First-principles data

Crystal; Case; Functional; Remark; Reaction enthalpy at 298 K [kJ/mol]
gas-phase reaction Hdmap → CH3N(CH2)CH3 + CH3CHOH; Hdmap: 1-dimethylamino-2-propanol; CCSD(T)//PBE0-D3(BJ); not checked against measurements; 337.3
gas-phase reaction Al(C2H5)3 + HCl → Al(C2H5)2Cl + C2H6; -; PW6B95-D3(BJ)//ωB97X-D3(BJ); -; -188.1
the gas-phase reaction Sb(OEt)3 → SbH(OEt)2 + MeCHO; -; r2SCAN-D4//PBE0-D3(BJ); not checked against measurements; 122.4
gas-phase protolysis Mo(CH2CHCH2)Cp(CO)2 + HCl → Mo(CH2CHCH2)Cl(CO)2 + CpH; -; PW6B95-D3(BJ)//ωB97X-D3(BJ); the same calculation in ωB97M-V missed its lab check on transition metals' reaction enthalpies; 117.4
the gas-phase reaction Zn(N(CH3)2)(C2H5) → Zn(N(CH3)2) + C2H5; -; r2SCAN-D4//PBE0-D3(BJ); not checked against measurements; 262.6
gas-phase reaction InMe2(NHiPr) → InHMe2 + HN=CMe2; -; CCSD(T)//PBE0-D3(BJ); not checked against measurements; 101.9
bimolecular gas-phase exchange SiH3N(CH3)2 + BH3 → SiH4 + BH2N(CH3)2; -; PW6B95-D3(BJ)//ωB97X-D3(BJ); not checked against measurements; -129.0
the gas-phase silylation Ru(CH3)Cp(CO)2 + SiH4 → Ru(SiH3)Cp(CO)2 + CH4; -; PBE0-D3(BJ)//ωB97X-D3(BJ); not checked against measurements; -135.3